Simulation summary

crystal & case & functional & remark & result \\
\hline
a-InGaZnO$_{4}$ model prepared by cooling at 3 K/ps & Ga atom (bonded to 4 O; 2.99 Å from the defect) at an O vacancy holding two H (charge 0; as two H on metals; the missing O was bonded to 2 In and 1 Ga; nearest metals Ga at 1.9 Å, In at 2.0 Å, In at 2.5 Å, Zn at 3.1 Å and Ga at 3.4 Å) & r²SCAN & such values missed their lab check; a learned potential made the glass & ⁷¹Ga C_Q 12.6 MHz; EFG asymmetry parameter η 0.58 \\
Ga$_{2}$O$_{3}$ with an amorphous structure & Ga atom (bonded to 4 O; 3.96 Å from the defect) at an O vacancy holding one H (charge -1; as H on metal; the missing O was bonded to 3 Ga; nearest metals Ga at 1.6 Å, Ga at 1.9 Å, Ga at 2.4 Å, Ga at 3.2 Å and Ga at 3.5 Å) & LAK on r²SCAN geometries & such values missed their lab check; a learned potential made the glass; metals trap two of the electrons, and in HSE06 such forms are almost never as stable as charge +1 & ⁷¹Ga C_Q -12.8 MHz \\
amorphous Ga-Zn-O with Ga:Zn = 5:1 & Ga atom (with a share of the trapped electrons; neighbours O at 1.86, 1.90 and 1.93 Å; nearest metal Ga at 2.80 Å; 1.54 Å from the defect) at an O vacancy (charge 0; the missing O was bonded to 2 Ga and 2 Zn; nearest metals Ga at 1.5 Å, Ga at 1.7 Å, Zn at 2.5 Å, Zn at 2.6 Å and Ga at 3.3 Å) & r²SCAN & such values missed their lab check; a learned potential made the glass; the sign means little, as η is near 1 & ⁷¹Ga C_Q -11.4 MHz; EFG asymmetry parameter η 0.92 \\
amorphous In-Ga-Zn oxide (In:Ga:Zn = 3:1:2) & Ga atom (bonded to 5 O; 2.98 Å from the defect) at interstitial H (charge -1; as a hydroxyl; nearest metals Zn at 2.2 Å, In at 2.4 Å, In at 2.6 Å, In at 2.7 Å and Ga at 3.0 Å) & LAK on r²SCAN geometries & such values missed their lab check; a learned potential made the glass; metals trap two of the electrons, and in HSE06 such forms are almost never as stable as charge +1 & ⁷¹Ga C_Q -22.0 MHz \\
amorphous In-Ga-Zn oxide (In:Ga:Zn = 1:3:2) & Ga atom (bonded to 4 O at 1.81 to 1.91 Å) (the lower in coupling of 2 such), defect-free, quenched sample 5 & r²SCAN with semicore states & such values missed their lab check; a learned potential made the glass & ⁷¹Ga C_Q -22.6 MHz \\
a-In–Ga–Zn–O with cation ratio In:Ga:Zn = 3:1:1 & Ga atom (with a share of the trapped electrons; neighbours O at 1.87, 1.91 and 1.92 Å; nearest metal In at 2.66 Å; 1.61 Å from the defect) at an O vacancy (charge 0; the missing O was bonded to 3 In and 1 Ga; nearest metals Ga at 1.6 Å, In at 1.8 Å, In at 2.4 Å, In at 2.7 Å and In at 3.4 Å) & HSE06 on r²SCAN geometries & such values missed their lab check; a learned potential made the glass & ⁷¹Ga C_Q -17.4 MHz; EFG asymmetry parameter η 0.74 \\
amorphous In-Ga-O with In:Ga = 1:1 & Ga atom (bonded to 6 O; 2.48 Å from the defect) at interstitial H (charge -1; as a hydroxyl; nearest metals In at 2.4 Å, Ga at 2.5 Å, In at 2.5 Å, In at 2.7 Å and Ga at 3.0 Å) & r²SCAN & such values missed their lab check; a learned potential made the glass; metals trap two of the electrons, and in HSE06 such forms are almost never as stable as charge +1; includes a lasting rearrangement of the glass & ⁷¹Ga C_Q 6.4 MHz; EFG asymmetry parameter η 0.69 \\
a-In–Ga–Zn–O with cation ratio In:Ga:Zn = 2:3:1 & Ga atom (neighbours O at 1.78, 1.85 and 1.90 Å; H at 1.59 Å; nearest metal In at 3.08 Å; 1.59 Å from the defect) at an O vacancy holding one H (charge -1; as H on metal; the missing O was bonded to 2 In and 1 Ga; nearest metals Ga at 1.8 Å, In at 2.2 Å, In at 2.2 Å, Ga at 3.4 Å and In at 3.5 Å) & HSE06 on r²SCAN geometries & such values missed their lab check; a learned potential made the glass; it may ionize in a larger cell; metals trap two of the electrons, and in HSE06 such forms are almost never as stable as charge +1; includes a lasting rearrangement of the glass & ⁷¹Ga C_Q -25.4 MHz; EFG asymmetry parameter η 0.55 \\